Calculated properties

BiP$_{9}$ in #14 by hybrid DFT (HSE06) => atomic volume 27.8 Å^3/atom
Sr$_{7}$Cu$_{16}$CdSi$_{8}$Se$_{32}$ in #5 by r2SCANh => atomic volume 23.6 Å^3/atom
HgMnO$_{3}$ in #2 by r2SCAN+U => atomic volume 12.0 Å^3/atom
PbGd$_{15}$O$_{24}$ in #1 by DFT (r2SCAN) => atomic volume 15.8 Å^3/atom
CsIn$_{4}$Sb$_{5}$ in #6 by r2SCAN+rVV10 => atomic volume 37.7 Å^3/atom
PbPtCl$_{4}$ in #36 by hybrid DFT (HSE06) => atomic volume 30.1 Å^3/atom
Ca$_{2}$Y$_{2}$Se$_{5}$ in #166 by r2SCAN+rVV10 => atomic volume 27.3 Å^3/atom
MgHfAs$_{2}$ in #58 by DFT (r2SCAN) => atomic volume 20.6 Å^3/atom
La3SbHO2Cl in P4/nmm by r2SCAN+rVV10 => atomic volume 20.6 Å^3/atom
SrLaMnAlO$_{6}$ in #129 by r2SCAN+rVV10 => atomic volume 10.8 Å^3/atom
V$_{5}$S$_{9}$ in #12 by DFT (r2SCAN) => atomic volume 18.0 Å^3/atom
CsTa2Se4 in Pmm2, orthorhombic by DFT (r2SCAN) => atomic volume 27.8 Å^3/atom